We ran transition-state theory on HSE06-D3(BJ)//r2SCAN+rVV10 on the reaction [C6H6N]* + MoCl5 → Cl* + [C6H6N]MoCl4 at a full inhibitor layer of aniline (bound by aniline + OH* → C6H6N* + H2O; 2.7 per nm²) on a-TiO2 with a surface OH coverage of 4.1 per nm² (1.46 nm² supercell, gas pressure 10 Pa) (remark: not checked against measurements; from a constrained structure, not a true saddle; its electronic state is in doubt; one patch of a glass that a learned potential made; the products lie above the transition state; with estimated vibrations) and found that its Arrhenius activation energy of the reaction from the adsorbed state at 400 °C is 0.21 eV and its log10(k/s⁻¹) from the adsorbed state at 400 °C is 11.6.
When the reaction O-H* + Ru(EtCp)2 → O-Ru(EtCp)* + EtCpH (Ru(EtCp)2 = bis(ethylcyclopentadienyl)ruthenium) at a full inhibitor layer of (dimethylamino)trimethylsilane (bound by SiMe3(NMe2) + H* → SiC3H9* + C2H7N; 3.0 per nm²) on hydroxylated monoclinic ZrO2(-111), with 4.5 bridging OH per nm² (1.33 nm² cell, gas at 10 Pa) is calculated with transition-state theory on rev-vdW-DF2//r2SCAN+rVV10 (remark: not checked against measurements; from a constrained structure, not a true saddle; with estimated vibrations), the Arrhenius activation energy of the reaction from the adsorbed state at 250 °C is 5.91 eV, the log10(k/s⁻¹) from the adsorbed state at 250 °C is -44.5 and the decadic logarithm of the reaction probability per incident molecule at 250 °C is -58.9.
When the reaction O-H* + MoO2Cl2 → O-MoO2Cl* + HCl at a full inhibitor layer of 3-hexyne (bound by hexyne + H* → C6H11*; 2.7 per nm²), less one molecule per cell, on amorphous MoO3 with an OH density of 4.1 nm⁻², as a model of native Mo oxide (1.46 nm² supercell, gas pressure 10 Pa) is calculated with transition-state theory on optB88-vdW//r2SCAN+rVV10 (remark: not checked against measurements; from a constrained structure, not a true saddle; one patch of a glass that a learned potential made; the products lie above the transition state; with estimated vibrations), the Arrhenius activation energy of the reaction from the adsorbed state at 400 °C is 0.72 eV, the log10(k/s⁻¹) from the adsorbed state at 400 °C is 7.9 and the decadic logarithm of the reaction probability per incident molecule at 400 °C is -4.8.
We ran transition-state theory on HSE06-D3(BJ)//r2SCAN+rVV10 on the reaction [C4H10N]H* + HfCp(NMe2)3 → [C4H10N]Hf(C5H5)(NMe2)2* + HNMe2 (HfCp(NMe2)3 = (cyclopentadienyl)tris(dimethylamido)hafnium) at a full inhibitor layer of butylamine (bound by BuNH2 → C4H11N*; 1.7 per nm²), less one molecule per cell, on a-Si3N4 with an areal density of 4.3 per nm² for NH2 and 4.3 per nm² for NH (1.16 nm² supercell, gas pressure 10 Pa) (remark: not checked against measurements; its edge-sharing tetrahedra may be unusually reactive; one patch of a glass that a learned potential made; the slab has a lower form; with estimated vibrations) and found that its Arrhenius activation energy of the reaction from the adsorbed state at 250 °C is 0.66 eV, its log10(k/s⁻¹) from the adsorbed state at 250 °C is 5.4, its log10 of the reverse rate constant in s⁻¹ at 250 °C is 12.5 and its decadic logarithm of the reaction probability per incident molecule at 250 °C is -2.6.
We ran transition-state theory on rev-vdW-DF2//r2SCAN+rVV10 on the reaction HfCp(NMe2)3 → C11H22HfN3* + H* (by C-H scission; HfCp(NMe2)3 = (cyclopentadienyl)tris(dimethylamido)hafnium) at a full inhibitor layer of hexanethiol (bound by HexSH → C6H13S* + ½ H2; 5.7 per nm²) on bare (0001) face of ruthenium (1.57 nm² supercell, gas pressure 10 Pa) (remark: not checked against measurements; from a constrained structure, not a true saddle; the inhibitors move aside, over an unknown barrier; with estimated vibrations) and found that its Arrhenius activation energy of the reaction from the adsorbed state at 250 °C is 7.95 eV, its log10(k/s⁻¹) from the adsorbed state at 250 °C is -68.2 and its decadic logarithm of the reaction probability per incident molecule at 250 °C is -84.5.
We ran transition-state theory on rev-vdW-DF2//r2SCAN+rVV10 on the reaction O-H* + SiMe3(NHSiMe3) → O-SiMe3* + SiMe3(NH2) (SiMe3(NHSiMe3) = hexamethyldisilazane) on amorphous HfO2 with 6.7 OH per nm² (1.19 nm² cell, gas at 10 Pa) (remark: this method missed its lab check on sticking probabilities; a lower path may exist; one patch of a glass that a learned potential made) and found that its Arrhenius activation energy of the reaction from the adsorbed state at 250 °C is 0.98 eV, its log10(k/s⁻¹) from the adsorbed state at 250 °C is 2.1, its log10 of the reverse rate constant in s⁻¹ at 250 °C is -0.8 and its decadic logarithm of the reaction probability per incident molecule at 250 °C is -8.9.
When the reaction HfCl4 → HfCl3* + Cl* at a full inhibitor layer of (dimethylamino)trimethylsilane (bound by SiMe3(NMe2) + H* → SiC3H9* + C2H7N; 2.8 per nm²), less one molecule per cell, on Cu2O(100) with bridging OH at an areal density of 5.6/nm², standing in for copper's native oxide (1.43 nm² supercell, gas pressure 10 Pa) is calculated with transition-state theory on optB88-vdW//r2SCAN+rVV10 (remark: not checked against measurements; from a constrained structure, not a true saddle; with estimated vibrations), the Arrhenius activation energy of the reaction from the adsorbed state at 250 °C is 0.52 eV, the log10(k/s⁻¹) from the adsorbed state at 250 °C is 9.1, the log10 of the reverse rate constant in s⁻¹ at 250 °C is 7.0 and the log10 of the forward turnover frequency in s⁻¹ at 250 °C, neglecting the reverse reaction is 4.1.
When the reaction Mo(CO)5* + H2 → Mo(CO)5(H2) (which leaves the surface) on AlN(0001), with NH2 on three in four of the top Al atoms and NH3 on the rest, carrying the product of Mo(CO)6 → Mo(CO)5* + CO (1.00 nm² supercell, gas pressure 10 Pa) is calculated with transition-state theory on rev-vdW-DF2//r2SCAN+rVV10 (remark: not checked against measurements; the polar slab has an unscreened field), the Arrhenius activation energy of the reaction from the adsorbed state at 250 °C is 0.90 eV, the log10(k/s⁻¹) from the adsorbed state at 250 °C is 2.7, the log10 of the reverse rate constant in s⁻¹ at 250 °C is 8.3 and the decadic logarithm of the reaction probability per incident molecule at 250 °C is -9.2.